- fcc titanium: r²SCAN DOS near EF (about ±0.2 eV) 1.552 states/eV per atom, Fermi-surface average of vF 3.514 10⁵ m/s, VRH shear modulus G 38.83 GPa, VRH-averaged elastic modulus E 104.5 GPa, elastic stiffness c11 135.6 GPa, elastic stiffness c12 101.8 GPa; vs experiment: Ti (P63/mmc): shear modulus = 45 GPa, Young's modulus = 107 GPa (>99% pure)
- VN in P63/mmc: r²SCAN+rVV10 DOS near EF (about ±0.2 eV) 0.497 states/eV per atom